DFT results

PtSnGe (No. 216)
functional: r²SCAN
reflectance (450 nm): 59 %
reflectance (550 nm): 53 %
reflectance (633 nm): 52 %
reflectance (650 nm): 52 %

Y4Pd3Ga (No. 25)
functional: r²SCAN
mean Bader basin volume (Y): 16.7 Å³
mean Bader basin volume (Pd): 28.9 Å³
mean Bader basin volume (Ga): 28.0 Å³

BaCu3Zn (P21/m)
functional: r²SCAN
width of hyperbolic range: 0.00 eV
mean interband ε2 from 800 to 2500 nm: 32

MnO2 (P42/m)
functional: r2SCAN+U
elastic constant (C16): -9.1 GPa

Sr4IrIn (No. 15)
functional: r²SCAN
states at the Fermi level per eV per atom of its element (Sr 4d): 0.32
states at the Fermi level per eV per atom of its element (Ir 5d): 0.16
states at the Fermi level per eV per atom of its element (In 5s): 0.016
states at the Fermi level per eV per atom of its element (In 5p): 0.53

RbLiHg2Cl6 (No. 148)
functional: HSE06
calculated band gap: 3.89 eV

Sn4OF6 (No. 19)
functional: HSE06
calculated band gap: 3.95 eV

C5H5AgN2O4 (No. 15)
functional: r2SCAN+rVV10 shifted to the HSE06 gap
onset of direct absorption at 1 per μm: 4.42 eV
calculated onset above band gap: 0.43 eV
onset of direct absorption at 10 per μm: 4.96 eV
direct absorption at 589 nm: 0.00 per μm
efficiency of an ideal solar cell 0.5 μm thick by direct absorption: 0.0 %